DFT results

crystal  space group  case  theory  density of states within about 0.2 eV of the Fermi energy [states/eV per atom]
(1 0 0) NbPd₄ surface  #87  12.5 Å thick  WC  0.643